DFT results

formula & symmetry & system & experiment & theory & result \\
\hline
gallium phosphide & Cmc2_1 & - & GaP (cubic, F-43m): bulk modulus 89 GPa & PET-OMAD-S (machine-learned potential) & bulk modulus 77 GPa \\
Ca3Zn2P4 & C2/m & - & - & B3LYP & calculated smallest direct gap 0.271 eV \\
Y2ZrN2 & R-3m & - & - & DFT-LDA & calculated band gap 0.00 eV \\
La4Ru4Si3Ge & I4mm & at a pressure of 1.5 GPa & - & PET-MAD-S 1.6 (machine-learned potential) & volume 21.1 Å³ per atom \\